First-principles data

Calculations on La2HfC2 [P-3m1] with r²SCAN+rVV10 yield a net magnetic moment μ of 0.00 μ_B/atom.